zirconium disilicide (Cmcm), stoichiometric composition; RPBE + transition-state theory with r2SCAN vibrations (remark: the same calculation in r2SCAN missed its lab check on diffusion in compounds; a lower path may exist); Arrhenius activation energy at 300 °C of the net-transport (not tracer) diffusivity of whole formula units (along a) 4.35 eV; log10 of the net-transport (not tracer) diffusivity of whole formula units in cm²/s at 100 °C (along a) -57.9; log10 of the net-transport (not tracer) diffusivity of whole formula units in cm²/s at 300 °C (along a) -37.4; log10 of the net-transport (not tracer) diffusivity of whole formula units in cm²/s at 400 °C (along a) -31.7
Be-alloyed rock-salt MgO containing 2 Be in place of Mg per 16 formula units, one quasirandom P1 structure, (001) film strained to match the NbN lattice in plane; DD-PBE0 on r2SCAN+rVV10 geometries (remark: not checked against measurements); computed band gap 7.12 eV
gas-phase reaction Pt(dmap)2 + H2O → Pt(OH)(dmap) + Hdmap, dmap: 1-dimethylamino-2-propoxo; transition-state theory on ωB97M-V//PBE0-D3(BJ) (remark: not checked against measurements; the saddle lies below the separated products; the barrier from the reactants' complex may be much higher); log10 of the rate per molecule in s⁻¹ under 100 Pa of the co-reactant (200 °C) -10.5; log10 of the rate per molecule in s⁻¹ under 100 Pa of the co-reactant (300 °C) -6.8; log10 of the rate per molecule in s⁻¹ under 100 Pa of the co-reactant (400 °C) -4.6
InGaZnO4 in the amorphous phase, O atom (neighbours Ga at 1.81 Å (which has 4 O), Zn at 1.96 Å (4 O), In at 2.00 Å (4 O); 2.56 Å from the defect) at an O vacancy (charge +2; the missing O was bonded to 2 In and 1 Zn; nearest metals In at 2.0 Å, In at 2.1 Å, Zn at 2.8 Å, Zn at 3.5 Å and Ga at 3.6 Å), spectrum broadened by 1 eV, photon energies calibrated using the experimental ZnO peak; LAK with a full core hole on r2SCAN geometries (remark: not checked against measurements; a learned potential made the glass; includes a lasting rearrangement of the glass); peak cross-section of the O K-edge absorption (1st of 3 peaks) 0.94 Mb; peak cross-section of the O K-edge absorption (2nd of 3 peaks) 0.73 Mb; peak cross-section of the O K-edge absorption (3rd of 3 peaks) 0.39 Mb
non-crystalline SiO2 carrying 4.1 OH per nm² of surface, N atom (in C2H6NSi; bonded to 2 C and Si; accepting an H bond from O) of the adsorbed product of the step O-SiH(NMe2)2* → O-SiH(NMeCH2)* + HNMe2 (earlier: SiH(NMe2)3 binds at O-H and loses NMe2 as HNMe2), coverage = 0.69/nm2; PBEsol ΔSCF on r2SCAN+rVV10 geometries (remark: its lab check passed, but had no case like this; one small patch, and a learned potential made the glass; the surface is metastable, as it has a lower form; the product may have lower forms); core-level N 1s binding energy (from the vacuum level of the adsorbate-free surface, calibrated to one measured line) 404.76 eV
the reaction cyclo[CH(O)CH2CH2CHCHCH]* → cyclo[CH(O)CH2CHCHCHCH]* + H* on Ru(10-15); RPBE//rev-vdW-DF2; activation barrier from the adsorbed reactant 0.31 eV
Cl at the Σ11 (113) symmetric tilt boundary about [1-10] in fcc Ir, substitutional solute on the Ir site, 8.16 atoms nm⁻²; PBEsol with spin–orbit coupling + Landauer transport (remark: the same calculation in r2SCAN missed its lab check on pure metals' clean boundaries; the solute changed the boundary's structure; the solute may have parted the grains; may not be converged); specific resistance added to the clean boundary's 0.838 fΩ m²; specific resistance 1.17 fΩ m²; mean electron reflection probability 69.3 %; Landauer conductance per area 0.5945 ×10¹⁵ S/m²
clean Si(001)-(2×1) surface with Ge as the topmost atomic layer, reaction Si (adatom) + Ge (top layer) → Si (top layer) + Ge (adatom) (an adatom's exchange into the top layer), periodic surface cell, 2.36 nm²; transition-state theory on rev-vdW-DF2//r2SCAN+rVV10 (remark: not checked against measurements); log10 of the rate constant of crossing the barrier in s⁻¹ (400 °C) 7.2; log10 of the rate constant of crossing the barrier in s⁻¹ (600 °C) 8.6; log10 of the rate constant of crossing the barrier in s⁻¹ (800 °C) 9.4; log10 of the rate constant of crossing the barrier in s⁻¹ (1000 °C) 10.0
the reaction MoCp(CO)2(NO)* → Mo(CO)2(NO)* + (Cp)* on Mo(110) precovered with 11.4 H per nm², 1.75 nm² cell; harmonic transition-state theory on RPBE//rev-vdW-DF2 (remark: DFT didn't follow the whole path; may be too fast, as any rise to the separated fragments isn't counted); log10 of the reaction probability per collision from the gas (300 °C, if the layer doesn't block it) -23.4
reaction CoCp(CO)2* → Co(cyclo[CCHCHCHCH])(CO)2* + H* on Si-terminated CoSi2(111) precovered with 1.3 Co(Cp) per nm², cell cross-section 1.49 nm^2; r2SCAN+rVV10//rev-vdW-DF2 (remark: the same calculation in rev-vdW-DF2 missed its lab check on clean surfaces' barriers; the clean surface's cell may differ in width; it binds differently on the clean surface); energy of the transition state less that on the clean surface, both relative to the gas 0.29 eV
gaseous Ti(CH3)2Cp2, 10 Pa partial pressure, N2 buffer gas at 100 Pa; unimolecular rate theory on ωB97M(2)//PBE0-D3(BJ) (remark: the same calculation in ωB97M-V missed its lab check on main-group rates); log10 of an upper bound on the total one-step unimolecular decomposition rate in s⁻¹ (100 °C) -4.1; log10 of an upper bound on the total one-step unimolecular decomposition rate in s⁻¹ (200 °C) -0.6; log10 of an upper bound on the total one-step unimolecular decomposition rate in s⁻¹ (300 °C) 2.1; log10 of an upper bound on the total one-step unimolecular decomposition rate in s⁻¹ (400 °C) 4.5; temperature at which an upper bound on the total one-step unimolecular decomposition rate reaches 0.01 s⁻¹ 155 °C
TaRuSi (Ima2), r2SCAN structure, axes c < a < b; r2SCAN with spin–orbit coupling + Boltzmann transport with a constant mean free path (remark: the same calculation in r2SCAN missed its lab check; so anisotropic that a polycrystal's value can lie far from the mean); apparent carrier density from the size of the mean Hall coefficient at 295 K 1.16 ×10²² cm⁻³; Hall mobility at 295 K per nm of mean free path 2.00 cm²/(V s)
the gas-phase dissociative ionization e⁻ + AsO(OH)2 → As(OH)2⁺ + O + 2 e⁻; B2GP-PLYP-D3(BJ)//ωB97X-D3(BJ) (remark: not checked against measurements); thermochemical threshold energy at 0 K 10.94 eV
baddeleyite-type hafnium oxide, pair made of a H interstitial defect and F at the O position, most stable configuration of each charge state; hybrid DFT (HSE06) (remark: the pair may not be bound; it may have changed its form; not checked against measurements); transition level above the valence band top at -2% biaxial strain in the (001) plane (+2/0) 3.777 eV
dissociative electron ionisation of an isolated RuOCl4 molecule into RuOCl3⁺, atomic chlorine and 2 outgoing electrons; ωB97M-V//ωB97X-D3(BJ) (remark: not checked against measurements); thermochemical threshold energy at 0 K 11.40 eV
rhombohedral aluminum fluoride, O interstitial defect, Δμi = 0 for all elements, relative to the elemental phases; hybrid DFT (HSE06) (remark: a lower state may be missing; the guest may have taken a host atom's site; not checked against measurements); formation energy with Fermi level at valence band top (charge -2) 16.07 eV